With r2SCAN meta-GGA, we obtain for VIBr [Pnma] a formation energy from the elements of -1.03 eV atom⁻¹.